We ran r²SCAN+rVV10 on Ba- and W-codoped o-Hf0.5Zr0.5O2 (Pca2₁), Ba at 3.12% and W at 3.12% of the cation sublattice (stress-free, one quasi-random Hf15Zr15BaWO64 cell) and found that its V per cation is 34.01 Å3 and its ⟨δ_polar⟩ of the anions from fluorite sites is 0.282 Å.
We ran r²SCAN+rVV10 on polar orthorhombic (Pca21) HfO2 with La on 6.25% of the cation sites and compensating vacancies on 1.56% of the O sites ((001) film at -3% biaxial strain, one quasi-random Hf30La2O63 cell, uniform polarization reversal through the tetragonal structure) (remark: the tetragonal structure is distorted) and found that its transition-state volume per cation is 32.56 Å3 and its calculated bandgap (at the transition state) is 4.5 eV.
When polar orthorhombic (Pca21) Hf0.5Zr0.5O2 with N on 3.12% of the anion sites and compensating vacancies on 1.56% of the O sites ((001) film at 0% biaxial strain, one quasi-random Hf16Zr16O61N2 cell, uniform polarization reversal through the tetragonal structure) is calculated with r²SCAN+rVV10 (remark: the tetragonal structure is distorted), the transition-state volume per cation is 33.66 Å3 and the calculated bandgap (at the transition state) is 3.9 eV.
We ran r²SCAN+rVV10 on (Zn, Hf) co-doped layered hexagonal Al0.75Sc0.25N with 2.08% Zn and 2.08% Hf on the cation sites, layers held flat (stress-free, one quasi-random Al34Sc12HfZnN48 cell) and found that its V per cation is 21.47 Å3 and its c/a axial ratio is 1.258.
We ran r²SCAN+rVV10 on wurtzite AlN:O with 6.25% anion-site substitution and 2.08% of cation sites vacant for charge compensation ((0001) film at +2% biaxial strain, Al47N45O3 cell, uniform polarization reversal through the layered hexagonal structure) and found that its transition-state volume per cation is 18.57 Å3, its c/a ratio at the transition state is 1.352 and its calculated bandgap (at the transition state) is 4.2 eV.
When AlN:Si with compensating cation vacancies, layered hexagonal with the layers fixed flat, cation-site fractions 6.25% Si and 2.08% vacant (clamped to the wurtzite phase's (0001) plane at 0% biaxial strain, one quasi-random Al44Si3N48 cell) is calculated with r²SCAN+rVV10, the V per cation is 18.34 Å3, the c/a axial ratio is 1.429 and the average in-plane normal stress, (σ_1 + σ_2)/2, tension positive is -31.3 GPa.
We ran r²SCAN+rVV10 on tetragonal (P42/nmc) ZrO2 with Al on 12.5% of the cation sites and compensating vacancies on 3.12% of the O sites (clamped to the polar phase's (001) plane at +2% biaxial strain, in its own lowest orientation, one quasi-random Zr28Al4O62 cell) (remark: the tetragonal cell is distorted, and is tetragonal only on average) and found that its V per cation is 34.32 Å3 and its average in-plane normal stress, (σ_1 + σ_2)/2, tension positive is 7.5 GPa.
When polar Pca2₁ ZrO2 containing La on 6.25% of cation sites together with compensating O-site vacancies on 1.56% of O sites ((001) film at -3% biaxial strain, one quasi-random Zr30La2O63 cell, uniform polarization reversal with oxygen crossing the cation planes, through Pbcm) is calculated with r²SCAN+rVV10, the transition-state volume per cation is 33.17 Å3 and the calculated bandgap (at the transition state) is 3.7 eV.
When polar orthorhombic (Pca21) HfO2 with Y on 12.5% of the cation sites and compensating vacancies on 3.12% of the O sites ((001) film at -2% biaxial strain, one quasi-random Hf28Y4O62 cell) is calculated with r²SCAN+rVV10, the V per cation is 32.97 Å3, the ⟨δ_polar⟩ of the anions from fluorite sites is 0.243 Å and the average in-plane normal stress, (σ_1 + σ_2)/2, tension positive is -9.4 GPa.
When rock-salt AlN co-doped with 2.08 at.% Li and 4.17 at.% Hf (cation basis) (stress-free, one quasi-random Al45Hf2LiN48 cell) is calculated with r²SCAN+rVV10, the V per cation is 16.85 Å3.
We ran r²SCAN+rVV10 on Al-doped wurtzite Zn0.67Mg0.33O with Al on 12.5% of cation sites and charge-compensating vacancies on 6.25% of cation sites (stress-free, one quasi-random Zn23Mg16Al6O48 cell, uniform polarization reversal through the layered hexagonal structure) and found that its transition-state volume per cation is 22.09 Å3, its c/a ratio at the transition state is 1.400 and its calculated bandgap (at the transition state) is 2.1 eV.
When polar Pca2₁ ZrO2 containing Lu on 6.25% of cation sites together with compensating O-site vacancies on 1.56% of O sites ((111) film at 0% biaxial strain, one quasi-random Zr30Lu2O63 cell, uniform polarization reversal through the tetragonal structure) is calculated with r²SCAN+rVV10, the transition-state volume per cation is 34.09 Å3 and the calculated bandgap (at the transition state) is 4.1 eV.
We ran r²SCAN+rVV10 on tetragonal (P42/nmc) Hf0.25Zr0.75O2 with Si on 6.25% of the cation sites (stress-free, one quasi-random Zr23Hf7Si2O64 cell) and found that its V per cation is 33.30 Å3.
When rock-salt AlN co-doped with 8.33 at.% Li and 16.7 at.% Ti (cation basis) (stress-free, one quasi-random Al36Ti8Li4N48 cell) is calculated with r²SCAN+rVV10, the V per cation is 17.06 Å3.
We ran r²SCAN+rVV10 on polar Pca2₁ Hf0.5Zr0.5O2 containing Sr on 3.12% of cation sites together with compensating O-site vacancies on 1.56% of O sites ((111) film at -1% biaxial strain, one quasi-random Zr16Hf15SrO63 cell, uniform polarization reversal through the tetragonal structure) and found that its transition-state volume per cation is 33.55 Å3 and its calculated bandgap (at the transition state) is 4.2 eV.